Computed values

| formula | space group | system | functional | V/N [A^3/atom] |
|---|---|---|---|---|
| CdZn$_2$S$_3$ | #146 | +2% biaxial strain in the (0001) plane | Stillinger-Weber (force field) | 22.0 |
| ordered Si$_{0.5}$Ge$_{0.5}$O$_2$ | #65 | - | DFT (PBEsol) | 8.6 |